Calculated properties

Experimentally, InSe (rhombohedral, R3m) has a band gap of 1.32 eV (indirect). With r2SCAN+rVV10, we obtain for rock-salt indium monoselenide (Fm-3m, cubic) a calculated band gap E_g of 0.00 eV.

With HSE06, we obtain for Cs2TeO2F4 (C2/m, monoclinic) a calculated band gap E_g of 5.21 eV.